Simulation summary

r2SCAN+rVV10 shifted to the HSE06 gap predicts that C6H18B3Cl6N3Si3 [R3c] has a refractive index at 589 nm (across c) of 1.69 and a refractive index at 589 nm (along c) of 1.61.

r2SCAN+rVV10 shifted to the HSE06 gap gives orthorhombic (NH4)2Cd3(SO4)3(OH)2·2H2O [Cmc21, orthorhombic] a refractive index at 589 nm (along a) of 1.64, a refractive index at 589 nm (along b) of 1.63 and a refractive index at 589 nm (along c) of 1.63.

r2SCAN+rVV10 shifted to the HSE06 gap gives monoclinic Rb2ZnNp2S6 [C2/m, monoclinic] a refractive index at 589 nm (nearly perpendicular to the ab plane) of 2.13, a refractive index at 589 nm (at 31° from b) of 2.42 and a refractive index at 589 nm (at 31° from a) of 2.49.

r2SCAN+U+rVV10 shifted to the HSE06 gap predicts that monoclinic KPbMnCl6 [C2/c, monoclinic] has a refractive index at 589 nm (at 11° from a) of 1.70, a refractive index at 589 nm (at 14° from c) of 1.77 and a refractive index at 589 nm (along b) of 1.83.

r2SCAN+rVV10 shifted to the HSE06 gap predicts that CsKZn2Sb2 [P-3m1] has a refractive index at 589 nm (across c) of 4.13 and a refractive index at 589 nm (along c) of 2.63.

r2SCAN+rVV10 shifted to the HSE06 gap predicts that trigonal CsKPH [P3m1, trigonal] has a refractive index at 589 nm (across c) of 2.39 and a refractive index at 589 nm (along c) of 2.18.

r2SCAN+rVV10 shifted to the HSE06 gap gives orthorhombic Sr2ScGaTe5 [Cmc21, orthorhombic] a refractive index at 589 nm (along a) of 3.44, a refractive index at 589 nm (along b) of 3.17 and a refractive index at 589 nm (along c) of 3.22.

r2SCAN+rVV10 shifted to the HSE06 gap predicts that C24H24MnN2O8 [P-1] has a refractive index at 589 nm (at 7° from b) of 1.53, a refractive index at 589 nm (at 22° from a) of 1.88 and a refractive index at 589 nm (at 22° from c) of 2.11.

r2SCAN+U+rVV10 shifted to the HSE06 gap predicts that triclinic CsCrSn2Br8 [P-1, triclinic] has a refractive index at 589 nm (at 26° from b) of 2.15, a refractive index at 589 nm (at 29° from a) of 2.21 and a refractive index at 589 nm (at 29° from c) of 2.26.

r2SCAN+rVV10 shifted to the HSE06 gap gives monoclinic BaLaMnTe4 [P21/m, monoclinic] a refractive index at 589 nm (along b) of 1.27, a refractive index at 589 nm (nearly perpendicular to the ab plane) of 3.15 and a refractive index at 589 nm (at 3° from a) of 3.38.

r2SCAN shifted to the HSE06 gap gives orthorhombic Ca2VN3 [Cmce, orthorhombic] a refractive index at 589 nm (along a) of 2.85, a refractive index at 589 nm (along b) of 2.72 and a refractive index at 589 nm (along c) of 2.77.

r2SCAN shifted to the HSE06 gap gives LaYCu2O2Te2 [P4mm] a refractive index at 589 nm (across c) of 3.03 and a refractive index at 589 nm (along c) of 2.93.